Calculations on rhodochrosite (MnCO3) (space group R-3c) (+2% uniaxial strain along [0001]) with DFT-HSE06 yield a calculated VBM–CBM gap of 5.37 eV.
With DFT (LDA), we obtain for GeTe2 (space group P21/c) a calculated VBM–CBM gap of 0.00 eV. Measurements on GeTe2 (amorphous) find an optical gap of 0.85 eV (film, as-deposited, 100 nm thick, Tauc plot).
Calculations on CuNiPdY3Si3 (space group P-6, hexagonal) ((0001) plane strained biaxially by -1.2%) with r²SCAN+rVV10 yield a calculated VBM–CBM gap of 0.00 eV.
Calculations on ordered Mg0.5Cd0.25Zn0.25S (space group P3m1, trigonal) with DFT-PBEsol yield a calculated VBM–CBM gap of 1.88 eV.